{"compound": "tetragonal Cs1 K1 N4 V2", "space_group": "I-4m2, no. 119", "method": "DFT (PBEsol)", "alloy formation enthalpy from the Fd-3m parent compounds CsVN2 and KVN2 [meV atom⁻¹]": -2.137}